First-principles data

With r2SCAN on HSE06 geometries, we obtain for a nearest-neighbor Nb_{Zr}–H_{i} pair in monoclinic ZrO2 (P21/c) (charge +1, spin 1/2, about C1 symmetry, nucleus: Zr with 7 O at 2.05 to 2.26 Å, 3.41 Å from the atom with the most spin) (remark: hardly checked against measurements for such a metal; the isotropic part lacks core polarization; in a test radical the isotropic part was over 25% off the all-electron value) an axial hyperfine parameter b of ⁹¹Zr (defined by A∥ = a + 2b) of 0.51 MHz.